First-principles data

ZrCl4 [P2/c], -3% uniaxial strain along [010] | PBE0@PBE | calculated E<sub>g</sub> 5.8 eV
FeBr2 [P42/mnm] | rev-vdW-DF2 (remark: not the ground state; without LO-TO splitting) | highest phonon wavenumber at q = 0 (without LO–TO splitting) 193 cm⁻¹
ScInAl2O6 [P-3m1], at 9 GPa | LDA | directionally averaged hole effective mass (harmonic mean) 1.545 m0
2H-SiGe | GFN1-xTB (tight binding) | total-energy difference E − E_R3m 25.45 meV per atom